DFT results

orthorhombic VMnB2 in Amm2 by r2SCAN meta-GGA -> shear modulus 208 GPa, Young's modulus E 481 GPa